Calculated properties

We ran r2SCAN+rVV10 on PtPbF6 in R-3 and found that its formation energy is -1.98 eV atom⁻¹.

When AgCuGa2SeSTe2 in #1 is calculated with PBEsol, the formation energy is -0.33 eV atom⁻¹.

We ran MACE-MPA-0 (machine-learned potential) on ZnPtO3 in #161 and found that its formation energy is -0.95 eV atom⁻¹.

We ran OFR2 on Ba2CrSbSO5 in #107 and found that its formation energy is -2.00 eV atom⁻¹.

When MgCuInTe2S in #8 is calculated with r2SCAN, the formation energy is -0.67 eV atom⁻¹.

When NbRh2Zn in #139 is calculated with RPA@r2SCAN, the formation energy is -0.57 eV atom⁻¹.

When Pb4Ge2S3Se3 in #12 is calculated with LDA (remark: doubtful: it includes the strain energy of another functional's geometry), the formation energy is -0.41 eV atom⁻¹.

We ran vdW-DF2 on Mo2Ge in #164 and found that its formation energy is 0.31 eV atom⁻¹.

When ScRuNiAl in F-43m is calculated with PBEsol, the formation energy is -0.63 eV atom⁻¹.

We ran MACE-MPA-0 (machine-learned potential) on KNa2H3 in Immm and found that its formation energy is -0.23 eV atom⁻¹.

When YPd3P in #107 is calculated with mBEEF, the formation energy is -0.96 eV atom⁻¹.

When Y4O4IBr3 in Cm is calculated with HSE06+D3(BJ), the formation energy is -3.24 eV atom⁻¹.